Simulation summary

Calculations on HgSnF6 in R-3 with r²SCAN yield an ion-clamped dielectric constant (r²SCAN) of 2.45.
Calculations on tetragonal LiZn<sub>2</sub>Ga<sub>5</sub>P<sub>8</sub>H<sub>4</sub> in I-4m2 with r²SCANh yield a computed smallest direct band-gap energy E<sub>g</sub>,dir of 2.17 eV, a computed band gap including spin-orbit coupling of 2.15 eV, a D<sub>calc</sub> of 3.57 g/cm³ and an E<sub>compound</sub> − E<sub>competing</sub> phases of 51 meV per atom.
With r²SCAN, we obtain for calcio-olivine (Ca<sub>2</sub>SiO<sub>4</sub>) an energy liberated by reaction with solid H2O of 0.13 eV per molecule and a first-step mass uptake from ice of 3.7 %.
With a constant relaxation time in r²SCAN with spin-orbit coupling, we obtain for full-Heusler Fe<sub>2</sub>TiGe in Fm-3m (temperature: 600, doping: 21) a Seebeck coefficient at 600 K and an electron concentration of 10²¹ cm⁻³ in the constant relaxation time approximation of -251 μV K⁻¹ and a thermopower at 600 K for hole doping of 10²¹ cm⁻³ within the constant scattering time approximation of 73 μV K⁻¹.
Calculations on the (3-2-12) rhombohedral Nb<sub>6</sub>N<sub>7</sub> surface in R-3 with PBEsol yield a WF of 3.24 eV.
With HSE06, we obtain for stannite Cu<sub>2</sub>HgSiTe<sub>4</sub> a computed band gap of 0.85 eV.
With r²SCAN+rVV10, we obtain for triclinic Si<sub>4</sub>B<sub>30</sub>As<sub>4</sub>P in P-1 a net magnetic moment μ of 0.00 μB/atom.
Calculations on Mg4ZrN3 in R-3m with r²SCAN yield a D<sub>calc</sub> of 3.33 g/cm³, an E<sub>compound</sub> − E<sub>competing</sub> phases of 114 meV per atom, a cohesion energy of 4.34 eV/atom and a DOS at the Fermi level of 0.14 per eV per atom.
Calculations on TlSb in Fm-3m with r²SCAN yield a bulk modulus B of 46 GPa.
With r²SCAN, we obtain for MnPd4 in I4/m a ratio of the second-largest to the largest principal plasma energy of 1, a solar absorptance of a flat surface of 34 %, a visible light transmittance of a film 10 nm thick of 20 %, a −Re(ε)/Im(ε) at a wavelength of 633 nm of 0.40, a reflectivity at 633 nm of 65 % and a reflectance contrast between polarisations at 633 nm of 2 points.
With r²SCAN, we obtain for HfW3 in Immm a volume of 16.9 Å³/atom.
With r²SCAN, we obtain for the (11-22) hexagonal LaPt<sub>4</sub>Cu surface in P-6m2 a surface energy of 1.65 J m⁻².
With r²SCAN, we obtain for rhombohedral In<sub>3</sub>AsSe in R3m a net magnetic moment μ of 0.00 μB/atom.
With r²SCAN+U, we obtain for monoclinic Nb<sub>3</sub>V<sub>3</sub>O<sub>8</sub> in P2<sub>1</sub>/m a bulk modulus B of 170 GPa.
Calculations on hexagonal AlSi<sub>2</sub>ON<sub>3</sub> in P6<sub>3</sub>/m with r²SCAN yield a shear modulus of 99 GPa and a Young's modulus (Y) of 257 GPa. Measurements on it find a Young's modulus of 230 GPa (β, ceramic).
With r²SCAN, we obtain for tetragonal NpCoC<sub>2</sub> in P4/nmm a volume of 11.4 Å³/atom.
With HSE06 with spin-orbit coupling where it matters, over all directions, we obtain for trigonal SrZnO<sub>2</sub> in P3m1 a conduction-band effective mass of 0.35 m_e.
With Boltzmann equation in r²SCAN+rVV10, we obtain for CsNaGa2Sb8 in Pmn21 (temperature: 300) a mean phonon Γ/ω at 300 K (r2SCAN BTE) of 10.68 %.
With r²SCAN with independent particles and G0W0's gap, where absorption reaches 1 per μm, we obtain for orthorhombic AlSbO<sub>4</sub> in Cmm2 (gap: G0W0, wavelength: 589, thickness: 500) (remark: 2.29 eV above the gap) an absorption onset (α = 1 μm⁻¹) of 4.63 eV.
Calculations on orthorhombic InSb in Pbam with r²SCAN+rVV10 yield a net magnetic moment μ of 0.00 μB/atom.
Calculations on orthorhombic Ca<sub>2</sub>ReC<sub>2</sub> in Pnma with PBEsol yield a volume of 17.4 Å³/atom.
With r²SCAN, of the electrons alone, at long wavelengths, we obtain for trigonal Cs<sub>2</sub>Sc(HPO<sub>3</sub>)<sub>2</sub>F in P-3m1 a birefringence of 0.047 and a refractive index n of 1.603.
With PBEsol, we obtain for hexagonal Re<sub>2</sub>OsC in P6<sub>3</sub>/mmc a computed band gap of 0.00 eV.
Calculations on rhombohedral Hf<sub>5</sub>S<sub>8</sub> in R-3m with r²SCAN yield a volume of 20.4 Å³/atom.